Relaxed structures from a DFT study of these cases:
- a 2-atom Fe cluster on α-cristobalite SiO2(101) with 4.9 single silanols per nm²
- a single Fe adatom on α-cristobalite SiO2(101) with 4.9 single silanols per nm²
- a 3-atom Fe cluster on α-cristobalite SiO2(101) with 4.9 single silanols per nm²
- a 4-atom Fe cluster on α-cristobalite SiO2(101) with 4.9 single silanols per nm²
- a 5-atom Fe cluster on α-cristobalite SiO2(101) with 4.9 single silanols per nm²
- a 6-atom Fe cluster on α-cristobalite SiO2(101) with 4.9 single silanols per nm²

They can include metastable forms and reference structures, such as a clean host or a free molecule. Learned potentials proposed many of the starting structures, and made any amorphous part.

A slab (FeH16O64Si32, net moment 4 μB), relaxed in r2SCAN+rVV10 with the first 40 atoms held:
113
Lattice="12.8567 0 0 -2.0524 12.6918 0 0 0 26.8" pbc="T T F"
H 7.08 2.814 2
H 3.353 5.987 2
H -0.375 9.16 2
H 8.755 12.333 2
H 1.73 0.184 2.474
H 10.859 3.357 2.474
H 7.132 6.53 2.474
H 3.405 9.703 2.474
O 5.86 1.102 3.332
O 2.133 4.275 3.332
O 11.262 7.448 3.332
O 7.535 10.621 3.332
Si 6.589 2.542 3.355
Si 2.862 5.715 3.355
Si -0.866 8.888 3.355
Si 8.264 12.061 3.355
Si 2.254 0.294 3.843
O 9.267 0.518 3.774
Si 11.383 3.467 3.843
O 5.539 3.691 3.774
Si 7.656 6.64 3.843
O 1.812 6.864 3.774
Si 3.929 9.813 3.843
O 10.941 10.037 3.774
O 0 2.816 3.898
O 9.129 5.989 3.898
O 5.402 9.162 3.898
O 1.675 12.335 3.898
Si 5.232 0.017 4.345
O 2.383 1.84 4.29
Si 1.505 3.19 4.345
O 11.512 5.013 4.29
Si 10.634 6.363 4.345
O 7.785 8.186 4.29
Si 6.907 9.536 4.345
O 4.058 11.359 4.29
O 7.806 2.578 4.414
O 4.078 5.75 4.414
O 0.351 8.923 4.414
O 9.48 12.096 4.414
Si 9.106 1.718 4.85
Si 10.783 11.239 4.849
O 10.405 2.679 4.866
Si 5.377 4.891 4.851
O 6.681 5.847 4.867
Si 1.647 8.064 4.854
O 2.953 9.016 4.866
O -0.775 12.198 4.863
O 5.258 0.663 5.824
O 1.537 3.846 5.817
O 10.618 7.012 5.824
O 6.931 10.154 5.837
O 8.924 1.133 6.345
O 5.196 4.29 6.341
O 1.423 7.488 6.346
O 10.613 10.659 6.343
O 0.05 2.21 7.22
Si 4.604 0.415 7.275
Si 0.857 3.611 7.256
O 9.187 5.41 7.325
Si 9.983 6.83 7.293
O 5.443 8.565 7.309
Si 6.281 9.951 7.299
O 1.796 11.676 7.257
O 3.573 1.614 7.613
O -0.151 4.826 7.588
O 5.289 11.192 7.604
O 8.984 8.036 7.659
Si 9.422 1.353 7.87
Si 5.658 4.519 7.875
Si 1.942 7.675 7.87
Si -1.744 10.911 7.864
O 3.408 7.027 8.036
O 10.89 0.742 8.12
O 7.135 3.9 8.14
O -0.284 10.274 8.115
O 9.547 2.936 8.2
O 5.794 6.09 8.211
O -1.599 12.488 8.189
Si 8.679 4.276 8.348
O 2.085 9.238 8.254
O 5.769 0.462 8.399
Si 12.437 1.141 8.351
O 2.014 3.608 8.387
O 11.177 6.832 8.378
Si 4.933 7.45 8.367
O 7.433 9.968 8.431
Si 1.265 10.624 8.38
Si 3.336 2.747 8.748
Si -0.385 5.941 8.742
O 8.365 0.618 8.846
O 4.61 3.744 8.829
Si 8.797 9.173 8.819
O 10.041 10.202 8.829
Si 5.046 12.303 8.757
O 0.911 6.901 8.853
O -0.203 1.803 9.823
O 8.897 4.849 9.902
O 5.128 8.081 9.852
O 1.483 11.284 9.852
O -0.808 5.209 10.137
H 0.692 1.739 10.184
O 2.98 2.054 10.177
H 9.825 5.003 10.168
H 2.374 11.212 10.218
O 4.704 11.598 10.182
O 8.739 8.562 10.305
H 3.446 1.249 10.42
H -0.367 4.385 10.37
H 5.472 7.48 10.532
H 8.082 7.879 10.542
H 5.238 10.846 10.457
Fe 7.475 5.57 11.225

A slab (FeH16O64Si32, net moment 4 μB), relaxed in r2SCAN+rVV10 with the first 40 atoms held:
113
Lattice="12.8567 0 0 -2.0524 12.6918 0 0 0 26.8" pbc="T T F"
H 7.08 2.814 2
H 3.353 5.987 2
H -0.375 9.16 2
H 8.755 12.333 2
H 1.73 0.184 2.474
H 10.859 3.357 2.474
H 7.132 6.53 2.474
H 3.405 9.703 2.474
O 5.86 1.102 3.332
O 2.133 4.275 3.332
O 11.262 7.448 3.332
O 7.535 10.621 3.332
Si 6.589 2.542 3.355
Si 2.862 5.715 3.355
Si -0.866 8.888 3.355
Si 8.264 12.061 3.355
Si 2.254 0.294 3.843
O 9.267 0.518 3.774
Si 11.383 3.467 3.843
O 5.539 3.691 3.774
Si 7.656 6.64 3.843
O 1.812 6.864 3.774
Si 3.929 9.813 3.843
O 10.941 10.037 3.774
O 0 2.816 3.898
O 9.129 5.989 3.898
O 5.402 9.162 3.898
O 1.675 12.335 3.898
Si 5.232 0.017 4.345
O 2.383 1.84 4.29
Si 1.505 3.19 4.345
O 11.512 5.013 4.29
Si 10.634 6.363 4.345
O 7.785 8.186 4.29
Si 6.907 9.536 4.345
O 4.058 11.359 4.29
O 7.806 2.578 4.414
O 4.078 5.75 4.414
O 0.351 8.923 4.414
O 9.48 12.096 4.414
Si 10.774 11.236 4.848
Si 9.107 1.72 4.851
O 10.408 2.675 4.865
Si 5.379 4.893 4.856
O 6.681 5.848 4.863
Si 1.65 8.066 4.855
O 2.954 9.02 4.864
O -0.775 12.186 4.866
O 5.243 0.638 5.836
O 1.533 3.818 5.831
O 10.666 7.005 5.823
O 6.942 10.183 5.821
O 10.515 10.646 6.326
O 8.928 1.141 6.351
O 5.197 4.339 6.363
O 1.46 7.512 6.362
O 9.253 5.298 7.223
O 5.522 8.469 7.204
Si 4.595 0.383 7.292
O 0.135 2.116 7.256
Si 0.893 3.548 7.285
Si 10.013 6.727 7.266
Si 6.296 9.889 7.261
O 1.755 11.661 7.267
O -0.14 4.741 7.634
O 8.973 7.91 7.619
O 5.253 11.071 7.628
O 3.606 1.597 7.665
Si 11.063 10.804 7.839
Si 9.441 1.335 7.876
Si 5.692 4.525 7.897
Si 1.946 7.692 7.897
O -0.325 10.147 7.934
O 10.91 0.716 8.101
O 7.169 3.916 8.109
O 3.43 7.094 8.101
O -1.637 12.36 8.239
O 9.54 2.892 8.28
O 5.8 6.086 8.312
O 2.048 9.246 8.338
O 5.794 0.388 8.389
Si 12.464 1.059 8.374
O 2.058 3.581 8.406
Si 8.716 4.277 8.37
O 11.18 6.753 8.385
Si 4.972 7.468 8.362
O 7.454 9.918 8.386
Si 1.167 10.604 8.353
Si 5.072 12.242 8.719
O 8.393 0.531 8.82
Si 3.381 2.736 8.802
O 4.658 3.729 8.846
Si -0.364 5.886 8.76
O 0.918 6.869 8.836
Si 8.763 9.042 8.759
O 10.047 10.023 8.828
O 8.93 4.973 9.827
O 5.165 8.225 9.8
O 1.191 11.36 9.78
O -0.182 1.701 9.852
H 0.704 1.619 10.229
O 3.04 2.088 10.245
H 9.82 4.902 10.196
O -0.73 5.21 10.195
H 6.037 8.131 10.206
O 8.405 8.345 10.184
H 4.939 10.538 10.203
O 4.84 11.507 10.194
H 8.786 7.48 10.367
H -0.243 4.427 10.466
H 3.66 1.456 10.645
H 1.581 10.987 10.582
Fe 3.645 12.229 11.752

A slab (FeH16O64Si32, net moment 4 μB), relaxed in r2SCAN+rVV10 with the first 40 atoms held:
113
Lattice="12.8567 0 0 -2.0524 12.6918 0 0 0 26.8" pbc="T T F"
H 7.08 2.814 2
H 3.353 5.987 2
H -0.375 9.16 2
H 8.755 12.333 2
H 1.73 0.184 2.474
H 10.859 3.357 2.474
H 7.132 6.53 2.474
H 3.405 9.703 2.474
O 5.86 1.102 3.332
O 2.133 4.275 3.332
O 11.262 7.448 3.332
O 7.535 10.621 3.332
Si 6.589 2.542 3.355
Si 2.862 5.715 3.355
Si -0.866 8.888 3.355
Si 8.264 12.061 3.355
Si 2.254 0.294 3.843
O 9.267 0.518 3.774
Si 11.383 3.467 3.843
O 5.539 3.691 3.774
Si 7.656 6.64 3.843
O 1.812 6.864 3.774
Si 3.929 9.813 3.843
O 10.941 10.037 3.774
O 0 2.816 3.898
O 9.129 5.989 3.898
O 5.402 9.162 3.898
O 1.675 12.335 3.898
Si 5.232 0.017 4.345
O 2.383 1.84 4.29
Si 1.505 3.19 4.345
O 11.512 5.013 4.29
Si 10.634 6.363 4.345
O 7.785 8.186 4.29
Si 6.907 9.536 4.345
O 4.058 11.359 4.29
O 7.806 2.578 4.414
O 4.078 5.75 4.414
O 0.351 8.923 4.414
O 9.48 12.096 4.414
Si 1.646 8.063 4.849
Si 9.106 1.72 4.856
O 10.409 2.675 4.864
Si 5.377 4.892 4.854
O 6.68 5.848 4.866
O 2.954 9.014 4.867
Si 10.782 11.239 4.852
O -0.774 12.195 4.865
O 5.264 0.65 5.829
O 1.539 3.832 5.823
O 10.659 7.013 5.822
O 6.912 10.162 5.833
O 1.4 7.474 6.33
O 8.923 1.163 6.362
O 5.184 4.325 6.355
O 10.607 10.661 6.353
O 0.119 2.131 7.224
O 9.241 5.305 7.213
Si 4.622 0.379 7.282
Si 0.885 3.557 7.266
Si 10.018 6.724 7.267
O 5.491 8.504 7.291
Si 6.274 9.922 7.294
O 1.818 11.636 7.251
O 3.583 1.567 7.628
O -0.151 4.744 7.618
O 8.979 7.905 7.648
O 5.278 11.131 7.663
Si 1.938 7.637 7.846
Si 9.42 1.354 7.894
Si 5.674 4.506 7.888
Si -1.735 10.859 7.878
O 3.406 6.979 7.966
O 10.896 0.74 8.105
O 7.157 3.907 8.094
O -0.266 10.242 8.103
O 2.096 9.193 8.247
O 9.537 2.916 8.301
O 5.779 6.064 8.314
O -1.636 12.417 8.277
O 5.782 0.418 8.408
Si 12.442 1.106 8.369
O 2.05 3.579 8.388
Si 8.696 4.291 8.362
O 11.182 6.749 8.387
Si 4.911 7.426 8.353
O 7.483 9.943 8.375
Si 1.288 10.585 8.374
Si 8.799 9.09 8.727
O 8.384 0.569 8.85
Si 3.362 2.709 8.758
O 4.644 3.694 8.835
Si -0.365 5.875 8.759
O 0.918 6.857 8.832
O 10.079 10.056 8.826
Si 5.055 12.267 8.805
O -0.205 1.803 9.826
O 8.876 5.037 9.805
O 5.02 8.171 9.788
O 1.503 11.237 9.848
H 0.68 1.722 10.204
O 3.003 2.027 10.191
H 9.75 4.959 10.211
O -0.722 5.174 10.183
H 8.595 7.422 10.248
O 8.53 8.391 10.21
H 2.393 11.166 10.219
O 4.71 11.616 10.246
H 3.47 1.224 10.44
H -0.346 4.306 10.361
H 5.03 7.689 10.62
H 5.355 11.018 10.667
Fe 7.327 9.275 11.702

A slab (FeH16O64Si32, net moment 4 μB), relaxed in r2SCAN+rVV10 with the first 40 atoms held:
113
Lattice="12.8567 0 0 -2.0524 12.6918 0 0 0 26.8" pbc="T T F"
H 7.08 2.814 2
H 3.353 5.987 2
H -0.375 9.16 2
H 8.755 12.333 2
H 1.73 0.184 2.474
H 10.859 3.357 2.474
H 7.132 6.53 2.474
H 3.405 9.703 2.474
O 5.86 1.102 3.332
O 2.133 4.275 3.332
O 11.262 7.448 3.332
O 7.535 10.621 3.332
Si 6.589 2.542 3.355
Si 2.862 5.715 3.355
Si -0.866 8.888 3.355
Si 8.264 12.061 3.355
Si 2.254 0.294 3.843
O 9.267 0.518 3.774
Si 11.383 3.467 3.843
O 5.539 3.691 3.774
Si 7.656 6.64 3.843
O 1.812 6.864 3.774
Si 3.929 9.813 3.843
O 10.941 10.037 3.774
O 0 2.816 3.898
O 9.129 5.989 3.898
O 5.402 9.162 3.898
O 1.675 12.335 3.898
Si 5.232 0.017 4.345
O 2.383 1.84 4.29
Si 1.505 3.19 4.345
O 11.512 5.013 4.29
Si 10.634 6.363 4.345
O 7.785 8.186 4.29
Si 6.907 9.536 4.345
O 4.058 11.359 4.29
O 7.806 2.578 4.414
O 4.078 5.75 4.414
O 0.351 8.923 4.414
O 9.48 12.096 4.414
Si 9.106 1.718 4.849
Si 10.784 11.24 4.848
O 10.404 2.679 4.864
Si 5.378 4.891 4.851
O 6.68 5.847 4.865
Si 1.647 8.064 4.854
O 2.953 9.016 4.864
O -0.775 12.199 4.86
O 5.257 0.662 5.823
O 1.537 3.848 5.815
O 10.613 7.012 5.824
O 6.93 10.15 5.837
O 8.926 1.131 6.344
O 5.201 4.293 6.343
O 1.422 7.492 6.348
O 10.619 10.666 6.344
O 0.046 2.212 7.211
Si 4.601 0.414 7.272
Si 0.854 3.612 7.251
O 9.181 5.411 7.323
Si 9.978 6.832 7.292
O 5.435 8.562 7.307
Si 6.275 9.946 7.296
O 1.792 11.675 7.254
O 3.571 1.613 7.606
O -0.155 4.826 7.58
O 5.285 11.189 7.597
O 8.981 8.037 7.663
Si 9.416 1.352 7.87
Si 5.652 4.522 7.88
Si 1.932 7.678 7.875
Si -1.75 10.922 7.868
O 3.399 7.036 8.043
O 10.886 0.751 8.126
O -0.291 10.288 8.131
O 9.535 2.936 8.196
O 7.13 3.911 8.155
O 5.781 6.092 8.217
O -1.607 12.498 8.194
Si 8.676 4.28 8.348
O 2.069 9.24 8.261
O 5.767 0.461 8.394
Si 12.432 1.152 8.35
O 2.012 3.608 8.381
O 11.174 6.832 8.373
Si 4.924 7.454 8.373
O 7.424 9.965 8.43
Si 1.261 10.632 8.385
Si 3.329 2.743 8.743
Si -0.394 5.936 8.736
O 8.36 0.612 8.841
O 4.602 3.741 8.827
Si 8.791 9.177 8.821
O 10.027 10.214 8.822
Si 5.041 12.297 8.752
O 0.901 6.896 8.852
O -0.203 1.828 9.816
O 8.921 4.851 9.901
O 5.114 8.082 9.858
O 1.493 11.301 9.851
O -0.824 5.19 10.124
H 0.697 1.775 10.167
O 2.969 2.042 10.167
H 9.854 4.997 10.153
H 2.392 11.242 10.201
O 4.694 11.586 10.172
H -0.41 4.344 10.329
O 8.74 8.578 10.31
H 3.399 1.209 10.384
H 5.203 10.811 10.43
H 5.543 7.509 10.515
H 8.128 7.852 10.549
Fe 7.533 5.598 11.22

A slab (FeH16O64Si32, net moment 4 μB), relaxed in r2SCAN+rVV10 with the first 40 atoms held:
113
Lattice="12.8567 0 0 -2.0524 12.6918 0 0 0 26.8" pbc="T T F"
H 7.08 2.814 2
H 3.353 5.987 2
H -0.375 9.16 2
H 8.755 12.333 2
H 1.73 0.184 2.474
H 10.859 3.357 2.474
H 7.132 6.53 2.474
H 3.405 9.703 2.474
O 5.86 1.102 3.332
O 2.133 4.275 3.332
O 11.262 7.448 3.332
O 7.535 10.621 3.332
Si 6.589 2.542 3.355
Si 2.862 5.715 3.355
Si -0.866 8.888 3.355
Si 8.264 12.061 3.355
Si 2.254 0.294 3.843
O 9.267 0.518 3.774
Si 11.383 3.467 3.843
O 5.539 3.691 3.774
Si 7.656 6.64 3.843
O 1.812 6.864 3.774
Si 3.929 9.813 3.843
O 10.941 10.037 3.774
O 0 2.816 3.898
O 9.129 5.989 3.898
O 5.402 9.162 3.898
O 1.675 12.335 3.898
Si 5.232 0.017 4.345
O 2.383 1.84 4.29
Si 1.505 3.19 4.345
O 11.512 5.013 4.29
Si 10.634 6.363 4.345
O 7.785 8.186 4.29
Si 6.907 9.536 4.345
O 4.058 11.359 4.29
O 7.806 2.578 4.414
O 4.078 5.75 4.414
O 0.351 8.923 4.414
O 9.48 12.096 4.414
Si 5.371 4.89 4.847
Si 1.653 8.066 4.849
Si 9.104 1.72 4.857
O 10.408 2.675 4.863
O 6.681 5.839 4.867
O 2.953 9.022 4.865
Si 10.781 11.24 4.855
O -0.773 12.194 4.863
O 5.263 0.662 5.822
O 1.545 3.843 5.818
O 10.633 6.967 5.845
O 6.941 10.171 5.827
O 5.099 4.301 6.322
O 1.475 7.485 6.348
O 8.924 1.156 6.36
O 10.607 10.684 6.363
O 0.116 2.141 7.202
O 1.8 11.656 7.232
Si 4.617 0.391 7.27
Si 0.899 3.554 7.257
Si 10.015 6.742 7.318
O 5.559 8.466 7.252
Si 6.305 9.902 7.282
O 9.248 5.326 7.382
O 3.58 1.575 7.629
O -0.136 4.744 7.624
O 5.263 11.087 7.632
O 9.031 7.963 7.683
Si 5.669 4.457 7.827
Si 9.41 1.346 7.897
O 7.131 3.787 7.888
Si 2.011 7.687 7.865
Si -1.747 10.884 7.893
O 10.895 0.747 8.106
O 3.477 7.065 8.078
O -0.275 10.264 8.112
O 5.838 6.013 8.223
O 9.511 2.899 8.324
O 2.105 9.244 8.26
O -1.631 12.447 8.292
O 5.786 0.412 8.386
Si 12.436 1.129 8.358
O 2.054 3.584 8.384
Si 8.596 4.235 8.401
O 11.236 6.774 8.395
Si 5.03 7.402 8.363
O 7.469 9.943 8.403
Si 1.273 10.624 8.371
Si -0.298 5.918 8.711
O 8.384 0.517 8.834
Si 3.367 2.715 8.761
O 4.652 3.691 8.829
O 0.977 6.884 8.826
Si 8.797 9.112 8.808
Si 5.046 12.234 8.758
O 10.072 10.107 8.854
O -0.213 1.882 9.797
O 5.231 8.04 9.844
O 1.49 11.296 9.837
O 8.424 4.814 9.891
H 0.668 1.788 10.187
O 2.993 2.036 10.191
H -0.435 4.212 10.203
O -0.534 5.181 10.191
H 6.104 7.93 10.241
H 2.388 11.243 10.191
O 4.676 11.554 10.19
O 8.458 8.478 10.259
H 3.442 1.221 10.437
H 9.171 5.144 10.437
H 5.162 10.768 10.456
H 9.12 7.927 10.704
Fe 11.063 5.956 11.638

A slab (FeH16O64Si32, net moment 4 μB), relaxed in PBEsol with the first 40 atoms held:
113
Lattice="12.8567 0 0 -2.0524 12.6918 0 0 0 26.8" pbc="T T F"
H 7.08 2.814 2
H 3.353 5.987 2
H -0.375 9.16 2
H 8.755 12.333 2
H 1.73 0.184 2.474
H 10.859 3.357 2.474
H 7.132 6.53 2.474
H 3.405 9.703 2.474
O 5.86 1.102 3.332
O 2.133 4.275 3.332
O 11.262 7.448 3.332
O 7.535 10.621 3.332
Si 6.589 2.542 3.355
Si 2.862 5.715 3.355
Si -0.866 8.888 3.355
Si 8.264 12.061 3.355
Si 2.254 0.294 3.843
O 9.267 0.518 3.774
Si 11.383 3.467 3.843
O 5.539 3.691 3.774
Si 7.656 6.64 3.843
O 1.812 6.864 3.774
Si 3.929 9.813 3.843
O 10.941 10.037 3.774
O 0 2.816 3.898
O 9.129 5.989 3.898
O 5.402 9.162 3.898
O 1.675 12.335 3.898
Si 5.232 0.017 4.345
O 2.383 1.84 4.29
Si 1.505 3.19 4.345
O 11.512 5.013 4.29
Si 10.634 6.363 4.345
O 7.785 8.186 4.29
Si 6.907 9.536 4.345
O 4.058 11.359 4.29
O 7.806 2.578 4.414
O 4.078 5.75 4.414
O 0.351 8.923 4.414
O 9.48 12.096 4.414
Si 9.108 1.717 4.864
O 10.41 2.68 4.881
Si 5.38 4.889 4.867
O 6.687 5.847 4.882
Si 1.649 8.062 4.87
O 2.959 9.016 4.88
Si 10.787 11.24 4.863
O -0.768 12.201 4.878
O 5.261 0.662 5.831
O 1.54 3.85 5.822
O 10.606 7.008 5.835
O 6.928 10.14 5.85
O 8.93 1.137 6.372
O 5.203 4.302 6.374
O 1.419 7.508 6.381
O 10.626 10.686 6.376
O 0.024 2.211 7.216
Si 4.595 0.408 7.281
Si 0.844 3.612 7.258
O 9.152 5.415 7.349
Si 9.96 6.836 7.308
O 5.417 8.549 7.334
Si 6.267 9.936 7.314
O 1.789 11.66 7.264
O 3.548 1.606 7.601
O -0.174 4.832 7.574
O 5.266 11.185 7.599
O 8.965 8.053 7.673
Si 9.399 1.359 7.915
Si 5.631 4.522 7.93
Si 1.907 7.684 7.927
Si -1.761 10.948 7.915
O 3.377 7.04 8.119
O 10.873 0.766 8.208
O 7.111 3.916 8.241
O -0.302 10.314 8.213
O 9.517 2.944 8.256
O 5.759 6.092 8.295
O 2.047 9.243 8.345
O -1.613 12.525 8.265
O 5.756 0.475 8.415
Si 12.424 1.187 8.403
O 1.997 3.619 8.401
Si 8.663 4.299 8.411
O 11.156 6.848 8.4
Si 4.908 7.467 8.438
Si 1.259 10.657 8.443
O 7.405 9.973 8.465
Si 3.303 2.721 8.761
Si -0.424 5.92 8.756
Si 5.02 12.282 8.772
O 8.343 0.599 8.887
O 4.582 3.719 8.875
O 0.874 6.882 8.902
Si 8.779 9.179 8.856
O 10.011 10.234 8.866
O -0.175 1.913 9.85
O 5.118 8.115 9.921
O 1.534 11.375 9.89
O 8.962 4.886 9.958
O 11.958 5.129 10.119
H 0.759 1.874 10.156
O 2.905 1.982 10.167
H -0.541 4.227 10.247
H 9.927 5.02 10.168
H 2.469 11.339 10.188
O 4.634 11.546 10.182
H 3.254 1.08 10.304
O 8.736 8.579 10.35
H 5.077 10.699 10.379
H 5.638 7.553 10.546
H 8.129 7.819 10.589
Fe 7.596 5.717 11.22

A slab (FeH16O64Si32, net moment 4 μB), relaxed in rev-vdW-DF2 with the first 40 atoms held:
113
Lattice="12.8567 0 0 -2.0524 12.6918 0 0 0 26.8" pbc="T T F"
H 7.08 2.814 2
H 3.353 5.987 2
H -0.375 9.16 2
H 8.755 12.333 2
H 1.73 0.184 2.474
H 10.859 3.357 2.474
H 7.132 6.53 2.474
H 3.405 9.703 2.474
O 5.86 1.102 3.332
O 2.133 4.275 3.332
O 11.262 7.448 3.332
O 7.535 10.621 3.332
Si 6.589 2.542 3.355
Si 2.862 5.715 3.355
Si -0.866 8.888 3.355
Si 8.264 12.061 3.355
Si 2.254 0.294 3.843
O 9.267 0.518 3.774
Si 11.383 3.467 3.843
O 5.539 3.691 3.774
Si 7.656 6.64 3.843
O 1.812 6.864 3.774
Si 3.929 9.813 3.843
O 10.941 10.037 3.774
O 0 2.816 3.898
O 9.129 5.989 3.898
O 5.402 9.162 3.898
O 1.675 12.335 3.898
Si 5.232 0.017 4.345
O 2.383 1.84 4.29
Si 1.505 3.19 4.345
O 11.512 5.013 4.29
Si 10.634 6.363 4.345
O 7.785 8.186 4.29
Si 6.907 9.536 4.345
O 4.058 11.359 4.29
O 7.806 2.578 4.414
O 4.078 5.75 4.414
O 0.351 8.923 4.414
O 9.48 12.096 4.414
Si 9.107 1.714 4.869
O 10.412 2.679 4.891
Si 5.379 4.887 4.87
O 6.688 5.847 4.893
Si 1.648 8.06 4.874
O 2.961 9.016 4.891
Si 10.785 11.236 4.868
O -0.766 12.2 4.888
O 5.26 0.668 5.834
O 1.541 3.855 5.826
O 10.612 7.018 5.836
O 6.934 10.155 5.849
O 8.914 1.117 6.371
O 5.19 4.279 6.37
O 1.408 7.482 6.376
O 10.609 10.656 6.372
O 0.052 2.192 7.229
Si 4.6 0.409 7.29
Si 0.852 3.609 7.268
O 9.185 5.392 7.347
Si 9.973 6.829 7.313
O 5.444 8.537 7.327
Si 6.274 9.94 7.317
O 1.806 11.651 7.274
O 3.544 1.601 7.623
O -0.18 4.819 7.595
O 5.259 11.178 7.617
O 8.956 8.031 7.689
Si 9.426 1.327 7.905
Si 5.662 4.494 7.916
Si 1.941 7.652 7.91
Si -1.737 10.902 7.903
O 10.9 0.699 8.148
O 3.41 6.984 8.06
O 9.575 2.916 8.244
O 7.141 3.858 8.181
O -0.277 10.24 8.154
O -1.563 12.484 8.244
O 5.819 6.069 8.273
O 2.108 9.217 8.317
O 5.765 0.48 8.428
Si 12.446 1.134 8.387
O 2.008 3.625 8.415
Si 8.69 4.258 8.392
O 11.173 6.854 8.407
Si 4.934 7.43 8.41
Si 1.277 10.611 8.424
O 7.418 9.981 8.47
Si 3.317 2.729 8.781
Si -0.406 5.924 8.774
Si 5.03 12.285 8.79
O 8.37 0.589 8.896
O 4.61 3.716 8.882
O 0.91 6.871 8.907
Si 8.784 9.17 8.867
O 10.037 10.205 8.877
O -0.206 1.829 9.86
O 5.104 8.072 9.905
O 1.494 11.3 9.897
O 8.925 4.838 9.954
H 0.704 1.776 10.217
O 2.933 2.013 10.206
H 9.873 4.976 10.207
O 11.993 5.162 10.16
O 4.657 11.564 10.215
H -0.469 4.289 10.343
H 2.405 11.244 10.25
H 3.337 1.148 10.399
O 8.729 8.571 10.368
H 5.151 10.761 10.46
H 5.542 7.494 10.568
H 8.127 7.823 10.606
Fe 7.549 5.599 11.322

A slab (Fe2H16O64Si32, net moment 6 μB), relaxed in r2SCAN+rVV10 with the first 40 atoms held:
114
Lattice="12.8567 0 0 -2.0524 12.6918 0 0 0 26.8" pbc="T T F"
H 7.08 2.814 2
H 3.353 5.987 2
H -0.375 9.16 2
H 8.755 12.333 2
H 1.73 0.184 2.474
H 10.859 3.357 2.474
H 7.132 6.53 2.474
H 3.405 9.703 2.474
O 5.86 1.102 3.332
O 2.133 4.275 3.332
O 11.262 7.448 3.332
O 7.535 10.621 3.332
Si 6.589 2.542 3.355
Si 2.862 5.715 3.355
Si -0.866 8.888 3.355
Si 8.264 12.061 3.355
Si 2.254 0.294 3.843
O 9.267 0.518 3.774
Si 11.383 3.467 3.843
O 5.539 3.691 3.774
Si 7.656 6.64 3.843
O 1.812 6.864 3.774
Si 3.929 9.813 3.843
O 10.941 10.037 3.774
O 0 2.816 3.898
O 9.129 5.989 3.898
O 5.402 9.162 3.898
O 1.675 12.335 3.898
Si 5.232 0.017 4.345
O 2.383 1.84 4.29
Si 1.505 3.19 4.345
O 11.512 5.013 4.29
Si 10.634 6.363 4.345
O 7.785 8.186 4.29
Si 6.907 9.536 4.345
O 4.058 11.359 4.29
O 7.806 2.578 4.414
O 4.078 5.75 4.414
O 0.351 8.923 4.414
O 9.48 12.096 4.414
Si 10.782 11.24 4.839
Si 9.106 1.719 4.853
O 10.407 2.676 4.863
Si 5.375 4.893 4.85
O 6.682 5.842 4.865
Si 1.646 8.064 4.85
O 2.952 9.015 4.864
O -0.776 12.197 4.862
O 5.258 0.647 5.828
O 1.543 3.831 5.822
O 10.629 7.017 5.825
O 6.955 10.141 5.843
O 5.16 4.322 6.346
O 1.409 7.487 6.339
O 10.604 10.64 6.322
O 8.933 1.144 6.353
O 0.096 2.154 7.222
O 5.513 8.46 7.244
O 1.792 11.637 7.244
Si 4.614 0.37 7.275
Si 0.885 3.566 7.263
O 9.237 5.349 7.26
Si 10.019 6.779 7.299
Si 6.308 9.874 7.298
O 3.582 1.56 7.63
O -0.136 4.757 7.621
O 5.282 11.091 7.611
O 9.049 7.975 7.752
Si -1.758 10.866 7.835
Si 9.415 1.336 7.888
Si 5.662 4.498 7.873
Si 1.94 7.653 7.858
O 7.145 3.886 8.047
O 3.411 7.014 7.987
O 10.894 0.737 8.133
O -0.297 10.233 8.1
O -1.616 12.433 8.206
O 9.522 2.905 8.271
Si 8.678 4.275 8.337
O 5.781 6.051 8.302
O 2.077 9.211 8.265
O 5.785 0.392 8.389
Si 12.446 1.106 8.353
O 2.048 3.57 8.387
O 11.213 6.755 8.386
Si 4.922 7.428 8.35
Si 1.252 10.593 8.368
O 7.418 9.881 8.468
Si 5.054 12.219 8.749
O 8.372 0.536 8.83
Si 3.36 2.703 8.755
O 4.643 3.683 8.831
Si -0.349 5.882 8.765
O 0.937 6.858 8.845
O 10.004 10.154 8.791
Si 8.678 8.976 9.013
H 7.851 6.797 9.66
O -0.172 1.75 9.832
O 8.785 4.961 9.821
O 4.992 8.105 9.826
O 1.447 11.265 9.84
O 7.736 7.724 9.94
H 0.748 1.751 10.136
O 2.991 2.014 10.185
H 9.685 5.054 10.165
O -0.715 5.181 10.188
H 5.896 8.048 10.181
H 2.339 11.202 10.206
O 4.713 11.518 10.178
H 5.084 10.644 10.337
H 3.426 1.185 10.405
H -0.324 4.324 10.382
Fe 9.773 10.063 10.771
Fe 8.99 8.197 11.427
